First-principles data

Formula, Space group, Case, Theory, Result
Hf1 S1 Se5 Sn2, "Cm, #8", "two-dimensional structure, 1 layer", r²SCAN+D3(BJ), computed bandgap energy 0.7 eV
As2 Be1 Ge1(11-20) slab, "R3m, #160", 9.7 Å film, optB88-vdW, electron affinity (EA) 5.1 eV